Relaxed structures from a DFT study of interstitial O at the perfect basal screw dislocation in GaN (P63mc)

They can include metastable forms and reference structures, such as a clean host or a free molecule. Learned potentials proposed many of the starting structures, and made any amorphous part.

The defect in the perfect supercell (Ga288N288O, charge -1), relaxed in r2SCAN:
577
Lattice="16.5425 -15.5511 0 16.5425 15.5511 0 0 0 12.7345" pbc="T T T"
N 20.264 -10.921 0.012
N 23.894 -8.413 0.002
Ga 9.191 -7.781 -0.001
Ga 20.217 -7.774 0.002
N 9.191 -5.828 0
N 14.701 -5.811 -0.001
N 20.219 -5.818 0.001
N 25.735 -5.825 0
Ga 7.352 -5.193 0
Ga 12.862 -5.181 0
Ga 18.381 -5.182 0
Ga 23.899 -5.181 0
N 7.349 -3.239 0.001
N 12.863 -3.229 0
N 18.381 -3.229 0
N 23.898 -3.229 -0.001
Ga 3.717 -2.674 0.003
Ga 9.188 -2.597 0.001
Ga 14.702 -2.594 0
Ga 20.219 -2.593 0
N 3.714 -0.719 0.014
N 9.186 -0.643 0.002
N 14.702 -0.641 0
N 20.219 -0.64 -0.001
Ga 7.347 -0.005 0.003
Ga 12.864 -0.005 0.001
Ga 18.381 -0.005 0
N 12.864 1.948 0.001
N 18.381 1.947 0
N 7.352 1.951 0.004
Ga 9.19 2.588 0.002
Ga 14.703 2.584 0
Ga 20.219 2.583 -0.001
Ga 3.787 2.69 0.031
N 9.19 4.542 0.002
N 14.702 4.536 0
N 20.219 4.535 -0.001
Ga 7.352 5.184 0.003
Ga 12.863 5.172 0.001
Ga 18.381 5.17 0
N 12.861 7.124 0
N 18.381 7.124 -0.001
N 23.897 7.126 -0.001
Ga 9.191 7.773 0.001
Ga 14.699 7.752 0.001
Ga 20.22 7.757 -0.001
N 14.695 9.7 0.003
N 20.223 9.712 0
Ga 18.381 10.336 0
Ga 12.864 10.358 -0.001
N 18.449 -13.065 0.116
N 15.642 -13.597 1.587
N 11.949 -11.009 1.589
N 17.447 -10.919 1.635
Ga 15.609 -10.334 1.594
Ga 21.156 -10.329 1.613
N 10.109 -8.419 1.591
N 15.614 -8.388 1.59
N 21.145 -8.385 1.604
Ga 11.946 -7.777 1.591
Ga 17.463 -7.774 1.589
Ga 22.983 -7.765 1.595
N 6.44 -5.838 1.593
N 11.946 -5.824 1.592
N 17.461 -5.818 1.592
N 22.981 -5.815 1.592
Ga 10.108 -5.188 1.592
Ga 15.623 -5.182 1.592
Ga 21.14 -5.181 1.591
Ga 26.653 -5.187 1.592
N 4.607 -3.265 1.609
N 10.107 -3.235 1.592
N 15.622 -3.229 1.592
N 21.14 -3.228 1.591
N 26.654 -3.234 1.59
Ga 6.438 -2.602 1.597
Ga 11.944 -2.594 1.592
Ga 17.461 -2.593 1.591
Ga 22.978 -2.593 1.591
Ga 28.492 -2.597 1.589
N 0.91 -0.721 1.629
N 6.434 -0.648 1.598
N 11.944 -0.642 1.593
N 17.46 -0.64 1.591
N 22.978 -0.641 1.59
N 28.496 -0.643 1.585
Ga 4.595 -0.01 1.598
Ga 10.106 -0.005 1.594
Ga 15.622 -0.005 1.592
Ga 21.139 -0.005 1.591
Ga 26.658 -0.004 1.588
Ga 32.185 -0.005 1.581
N 4.624 1.946 1.613
N 10.108 1.948 1.595
N 15.622 1.947 1.592
N 21.139 1.948 1.591
N 26.656 1.949 1.588
Ga 6.455 2.591 1.61
Ga 11.946 2.585 1.593
Ga 17.461 2.583 1.591
Ga 22.977 2.585 1.59
Ga 28.494 2.588 1.585
N 6.442 4.547 1.601
N 11.946 4.537 1.593
N 17.461 4.535 1.591
N 22.977 4.537 1.591
Ga 10.109 5.179 1.594
Ga 15.622 5.17 1.593
Ga 21.139 5.172 1.591
Ga 26.653 5.179 1.589
N 10.108 7.132 1.593
N 15.622 7.122 1.593
N 21.14 7.125 1.591
Ga 11.946 7.768 1.592
Ga 17.46 7.757 1.592
Ga 22.98 7.761 1.591
N 11.947 9.721 1.592
N 17.459 9.712 1.594
Ga 15.613 10.336 1.591
Ga 21.144 10.336 1.601
N 15.606 12.286 1.591
Ga 17.443 12.876 1.627
Ga 17.432 -12.858 1.698
N 18.383 -13.605 3.211
Ga 14.702 -12.96 3.179
N 14.701 -11.005 3.181
N 20.22 -10.998 3.187
Ga 12.864 -10.368 3.182
Ga 18.389 -10.327 3.206
N 12.865 -8.414 3.183
N 18.387 -8.383 3.193
N 23.898 -8.413 3.187
Ga 9.191 -7.781 3.183
Ga 14.7 -7.766 3.186
Ga 20.224 -7.755 3.193
N 9.191 -5.828 3.184
N 14.702 -5.815 3.186
N 20.221 -5.807 3.187
N 25.734 -5.825 3.184
Ga 7.354 -5.192 3.185
Ga 12.863 -5.183 3.184
Ga 18.379 -5.18 3.183
Ga 23.897 -5.182 3.185
N 7.354 -3.239 3.188
N 12.864 -3.231 3.184
N 18.38 -3.228 3.183
N 23.897 -3.23 3.183
N 29.408 -3.237 3.182
Ga 3.678 -2.607 3.188
Ga 9.191 -2.597 3.186
Ga 14.702 -2.593 3.183
Ga 20.219 -2.593 3.183
Ga 25.735 -2.594 3.182
N 3.677 -0.65 3.188
N 9.19 -0.644 3.187
N 14.702 -0.641 3.184
N 20.219 -0.641 3.183
N 25.737 -0.642 3.18
N 31.254 -0.643 3.174
Ga 1.841 -0.01 3.184
Ga 7.353 -0.006 3.189
Ga 12.864 -0.005 3.185
Ga 18.381 -0.005 3.183
Ga 23.898 -0.004 3.181
Ga 29.415 -0.005 3.178
N 7.363 1.947 3.197
N 12.864 1.948 3.186
N 18.381 1.947 3.183
N 23.897 1.948 3.181
N 29.411 1.949 3.178
Ga 3.678 2.595 3.189
Ga 9.197 2.588 3.191
Ga 14.703 2.584 3.184
Ga 20.219 2.584 3.182
Ga 25.735 2.587 3.179
N 9.194 4.541 3.188
N 14.702 4.536 3.184
N 20.219 4.536 3.183
N 25.734 4.54 3.181
Ga 7.359 5.185 3.191
Ga 12.864 5.175 3.185
Ga 18.38 5.171 3.183
Ga 23.896 5.175 3.183
N 12.864 7.127 3.184
N 18.38 7.123 3.184
N 23.896 7.128 3.184
Ga 9.193 7.774 3.186
Ga 14.702 7.76 3.186
Ga 20.22 7.755 3.186
N 14.7 9.712 3.187
N 20.222 9.706 3.189
Ga 18.384 10.335 3.192
Ga 12.865 10.36 3.183
N 18.389 12.284 3.2
Ga 14.701 12.953 3.182
N 15.624 -13.6 4.77
Ga 17.462 -12.958 4.791
N 11.945 -11.009 4.772
N 17.462 -11.002 4.78
Ga 15.623 -10.365 4.772
Ga 21.14 -10.366 4.782
N 10.109 -8.418 4.774
N 15.623 -8.41 4.773
N 21.14 -8.412 4.779
Ga 11.945 -7.777 4.774
Ga 17.459 -7.761 4.78
Ga 22.978 -7.775 4.778
N 6.434 -5.831 4.776
N 11.946 -5.824 4.775
N 17.459 -5.811 4.778
N 22.977 -5.822 4.776
Ga 10.108 -5.188 4.776
Ga 15.621 -5.178 4.777
Ga 21.14 -5.178 4.778
Ga 26.653 -5.187 4.775
N 4.596 -3.241 4.779
N 10.108 -3.235 4.778
N 15.622 -3.227 4.776
N 21.14 -3.227 4.776
N 26.653 -3.234 4.774
Ga 6.433 -2.598 4.778
Ga 11.946 -2.595 4.777
Ga 17.461 -2.592 4.775
Ga 22.978 -2.592 4.775
Ga 28.491 -2.596 4.773
N 0.921 -0.649 4.775
N 6.432 -0.645 4.78
N 11.945 -0.643 4.777
N 17.461 -0.64 4.775
N 22.978 -0.64 4.773
N 28.493 -0.643 4.769
Ga 4.594 -0.004 4.781
Ga 10.107 -0.005 4.779
Ga 15.622 -0.005 4.776
Ga 21.139 -0.004 4.774
Ga 26.655 -0.004 4.772
Ga 32.168 -0.005 4.77
N 10.111 1.948 4.782
N 15.622 1.947 4.776
N 21.139 1.948 4.774
N 26.652 1.949 4.771
N 4.596 1.951 4.782
Ga 6.434 2.589 4.782
Ga 11.948 2.586 4.779
Ga 17.461 2.583 4.775
Ga 22.977 2.585 4.773
Ga 28.489 2.588 4.769
N 6.435 4.543 4.78
N 11.947 4.538 4.777
N 17.46 4.535 4.775
N 22.977 4.537 4.774
Ga 10.111 5.179 4.779
Ga 15.622 5.171 4.776
Ga 21.139 5.172 4.775
Ga 26.651 5.179 4.773
N 10.11 7.133 4.777
N 15.622 7.123 4.776
N 21.14 7.124 4.777
Ga 11.947 7.769 4.776
Ga 17.459 7.758 4.777
Ga 22.976 7.766 4.775
N 11.947 9.722 4.775
N 17.458 9.71 4.778
Ga 15.622 10.356 4.774
Ga 21.139 10.356 4.778
N 15.623 12.31 4.771
Ga 17.461 12.948 4.779
N 18.384 -13.604 6.365
Ga 14.7 -12.961 6.359
N 14.702 -11.006 6.361
N 20.218 -11.006 6.372
Ga 12.864 -10.369 6.363
Ga 18.381 -10.36 6.367
N 12.865 -8.415 6.365
N 18.381 -8.407 6.367
N 23.896 -8.416 6.369
Ga 9.189 -7.78 6.366
Ga 14.702 -7.774 6.365
Ga 20.22 -7.771 6.369
N 9.189 -5.827 6.367
N 14.702 -5.821 6.366
N 20.219 -5.818 6.368
N 25.733 -5.826 6.367
Ga 7.352 -5.19 6.368
Ga 12.864 -5.185 6.367
Ga 18.381 -5.177 6.367
Ga 23.896 -5.185 6.367
N 7.351 -3.237 6.37
N 12.865 -3.232 6.368
N 18.382 -3.226 6.367
N 23.896 -3.232 6.366
N 29.409 -3.237 6.364
Ga 3.675 -2.6 6.369
Ga 9.188 -2.596 6.369
Ga 14.702 -2.592 6.367
Ga 20.22 -2.59 6.367
Ga 25.733 -2.595 6.365
N 3.675 -0.645 6.372
N 9.186 -0.643 6.37
N 14.702 -0.64 6.368
N 20.22 -0.639 6.367
N 25.734 -0.643 6.363
N 31.247 -0.645 6.361
Ga 1.836 -0.007 6.368
Ga 7.348 -0.005 6.373
Ga 12.864 -0.005 6.369
Ga 18.381 -0.005 6.367
Ga 23.897 -0.004 6.365
Ga 29.41 -0.005 6.363
N 7.35 1.949 6.375
N 12.865 1.947 6.37
N 18.381 1.947 6.367
N 23.895 1.948 6.364
N 29.406 1.949 6.361
Ga 3.677 2.59 6.375
Ga 9.188 2.587 6.371
Ga 14.703 2.583 6.368
Ga 20.22 2.582 6.366
Ga 25.731 2.587 6.362
N 9.19 4.54 6.37
N 14.703 4.535 6.367
N 20.22 4.534 6.366
N 25.732 4.54 6.364
Ga 7.352 5.181 6.372
Ga 12.866 5.176 6.368
Ga 18.381 5.169 6.366
Ga 23.894 5.177 6.365
N 12.865 7.129 6.367
N 18.382 7.12 6.365
N 23.895 7.13 6.366
Ga 9.191 7.772 6.368
Ga 14.703 7.765 6.366
Ga 20.219 7.763 6.367
N 14.703 9.718 6.365
N 20.218 9.716 6.368
Ga 12.866 10.36 6.366
Ga 18.379 10.354 6.366
N 18.381 12.307 6.364
Ga 14.705 12.952 6.365
N 15.617 -13.6 7.948
Ga 17.456 -12.955 7.937
Ga 28.481 2.589 7.95
N 17.456 9.702 7.949
N 11.942 -11.008 7.952
N 17.458 -10.999 7.95
Ga 15.619 -10.362 7.953
Ga 21.137 -10.366 7.963
N 10.108 -8.418 7.957
N 15.622 -8.408 7.956
N 21.139 -8.412 7.959
Ga 11.944 -7.776 7.956
Ga 17.459 -7.763 7.955
Ga 22.977 -7.776 7.96
N 6.434 -5.831 7.959
N 11.945 -5.823 7.958
N 17.459 -5.813 7.957
N 22.977 -5.822 7.959
Ga 10.108 -5.187 7.959
Ga 15.621 -5.179 7.957
Ga 21.14 -5.179 7.958
Ga 26.652 -5.188 7.958
N 4.595 -3.24 7.96
N 10.107 -3.234 7.96
N 15.622 -3.228 7.958
N 21.14 -3.228 7.958
N 26.651 -3.235 7.956
Ga 6.431 -2.597 7.961
Ga 11.945 -2.595 7.959
Ga 17.461 -2.592 7.959
Ga 22.978 -2.593 7.958
Ga 28.488 -2.597 7.955
N 0.918 -0.649 7.954
N 6.426 -0.644 7.964
N 11.944 -0.642 7.96
N 17.461 -0.64 7.959
N 22.978 -0.641 7.957
N 28.489 -0.644 7.953
Ga 4.587 -0.004 7.97
Ga 10.105 -0.005 7.962
Ga 15.622 -0.005 7.96
Ga 21.14 -0.004 7.959
Ga 26.652 -0.005 7.955
Ga 32.166 -0.006 7.955
N 10.107 1.948 7.963
N 15.623 1.947 7.96
N 21.139 1.948 7.958
N 26.647 1.948 7.953
N 4.591 1.951 7.971
Ga 6.429 2.589 7.965
Ga 11.945 2.585 7.96
Ga 17.461 2.582 7.959
Ga 22.978 2.585 7.957
N 6.432 4.543 7.963
N 11.946 4.538 7.959
N 17.461 4.534 7.958
N 22.978 4.537 7.957
Ga 10.109 5.179 7.961
Ga 15.622 5.169 7.958
Ga 21.139 5.171 7.957
Ga 26.649 5.18 7.955
N 10.108 7.132 7.96
N 15.621 7.12 7.955
N 21.141 7.122 7.955
Ga 11.946 7.768 7.958
Ga 17.458 7.753 7.954
Ga 22.976 7.767 7.958
N 11.945 9.721 7.956
Ga 15.622 10.353 7.957
Ga 21.139 10.356 7.958
N 15.623 12.307 7.957
Ga 17.462 12.948 7.953
N 18.37 -13.593 9.517
Ga 14.679 -12.956 9.53
N 14.693 -11 9.54
Ga 12.858 -10.365 9.543
Ga 18.381 -10.335 9.53
N 12.862 -8.412 9.547
N 18.384 -8.389 9.542
Ga 9.19 -7.781 9.549
Ga 14.698 -7.766 9.545
Ga 20.222 -7.759 9.546
N 14.701 -5.815 9.548
N 20.22 -5.81 9.549
Ga 12.863 -5.183 9.55
Ga 23.897 -5.183 9.55
N 23.897 -3.231 9.549
N 29.403 -3.24 9.545
Ga 25.735 -2.595 9.549
N 25.736 -0.642 9.549
N 31.241 -0.647 9.544
Ga 23.898 -0.004 9.55
Ga 29.409 -0.005 9.545
N 23.897 1.948 9.549
N 29.393 1.948 9.539
Ga 20.22 2.583 9.55
Ga 25.735 2.586 9.549
N 20.22 4.536 9.55
N 25.734 4.54 9.549
Ga 18.38 5.17 9.55
Ga 23.896 5.175 9.549
N 18.38 7.122 9.548
N 23.896 7.128 9.549
Ga 14.7 7.755 9.545
Ga 20.222 7.751 9.547
N 14.696 9.704 9.54
N 20.226 9.699 9.546
Ga 18.387 10.319 9.533
Ga 12.864 10.358 9.547
N 18.394 12.259 9.517
Ga 14.697 12.949 9.545
N 20.215 -10.998 9.558
N 23.896 -8.415 9.552
N 9.19 -5.828 9.55
N 25.734 -5.825 9.55
Ga 7.353 -5.191 9.55
Ga 18.379 -5.181 9.551
N 7.352 -3.237 9.551
N 12.864 -3.231 9.551
N 18.38 -3.228 9.55
Ga 3.671 -2.607 9.551
Ga 9.189 -2.596 9.551
Ga 14.702 -2.593 9.551
Ga 20.22 -2.593 9.551
N 3.665 -0.648 9.563
N 9.185 -0.643 9.554
N 14.702 -0.641 9.551
N 20.22 -0.641 9.55
Ga 1.82 -0.012 9.567
Ga 7.346 -0.005 9.556
Ga 12.863 -0.005 9.552
Ga 18.381 -0.005 9.551
N 7.349 1.948 9.555
N 12.864 1.947 9.552
N 18.381 1.947 9.551
Ga 3.663 2.596 9.561
Ga 9.188 2.587 9.553
Ga 14.702 2.583 9.551
N 9.19 4.54 9.552
N 14.702 4.535 9.551
Ga 7.354 5.183 9.552
Ga 12.863 5.173 9.552
N 12.862 7.125 9.55
Ga 9.191 7.772 9.551
Ga 17.398 -12.879 11.036
N 15.594 -13.592 11.11
N 11.948 -11.009 11.14
N 17.436 -10.934 11.102
Ga 15.601 -10.336 11.13
Ga 21.149 -10.335 11.135
N 10.108 -8.419 11.141
N 15.612 -8.389 11.14
N 21.143 -8.389 11.136
Ga 11.945 -7.776 11.141
Ga 17.461 -7.773 11.143
Ga 22.981 -7.767 11.143
N 6.439 -5.838 11.142
N 11.946 -5.823 11.142
N 17.46 -5.818 11.142
N 22.98 -5.816 11.143
Ga 10.108 -5.188 11.142
Ga 15.622 -5.181 11.141
Ga 21.139 -5.182 11.144
Ga 26.653 -5.188 11.142
N 4.604 -3.264 11.129
N 10.107 -3.234 11.143
N 15.622 -3.229 11.142
N 21.139 -3.229 11.143
N 26.653 -3.235 11.141
Ga 6.434 -2.598 11.141
Ga 11.944 -2.594 11.143
Ga 17.461 -2.593 11.143
Ga 22.978 -2.593 11.142
Ga 28.491 -2.598 11.14
N 6.423 -0.643 11.147
N 11.944 -0.642 11.144
N 17.461 -0.641 11.143
N 22.978 -0.641 11.141
N 28.495 -0.644 11.141
Ga 10.105 -0.005 11.145
Ga 15.622 -0.005 11.143
Ga 21.139 -0.005 11.142
Ga 26.657 -0.004 11.141
Ga 32.188 -0.011 11.133
N 10.107 1.948 11.145
N 15.622 1.947 11.143
N 21.139 1.948 11.142
N 26.654 1.949 11.141
Ga 6.434 2.59 11.144
Ga 11.945 2.584 11.144
Ga 17.461 2.583 11.142
Ga 22.978 2.584 11.141
Ga 28.493 2.588 11.14
N 6.436 4.545 11.143
N 11.945 4.537 11.143
N 17.461 4.535 11.142
N 22.978 4.537 11.141
Ga 10.108 5.179 11.144
Ga 15.622 5.17 11.142
Ga 21.139 5.17 11.142
Ga 26.652 5.179 11.141
N 10.108 7.132 11.143
N 15.621 7.123 11.141
N 21.14 7.123 11.143
Ga 11.946 7.767 11.142
Ga 17.46 7.755 11.141
Ga 22.979 7.761 11.142
N 11.947 9.72 11.141
N 17.459 9.71 11.138
Ga 15.604 10.32 11.139
Ga 21.143 10.337 11.134
N 15.586 12.26 11.135
Ga 17.428 12.823 11.085
N 17.412 14.729 11.057
Ga 4.578 -0.005 11.155
N 4.586 1.954 11.16
O 1.516 1.246 12.192
Ga 14.717 -12.955 12.723
N 14.709 -10.998 12.732
Ga 12.867 -10.368 12.731
Ga 18.378 -10.386 12.729
N 12.863 -8.414 12.732
N 18.38 -8.413 12.732
Ga 14.696 -7.76 12.732
N 29.408 -3.239 12.732
Ga 25.736 -2.594 12.733
N 25.736 -0.642 12.732
N 31.262 -0.648 12.728
Ga 1.822 -0.463 12.707
Ga 23.898 -0.004 12.733
Ga 29.421 -0.004 12.729
N 23.897 1.948 12.733
N 29.419 1.951 12.731
Ga 25.735 2.586 12.732
N 25.735 4.539 12.732
Ga 23.897 5.174 12.733
N 18.38 12.301 12.732
Ga 14.706 12.944 12.728
